Simulation summary

Compound; Space group; Theory; Formation energy [eV per atom]
HfTi₂Ta₃N₆; Pmm2; MACE-MPA-0 (machine-learned potential); -1.39
Si₅GeP₈; Cc; r²SCAN; -0.01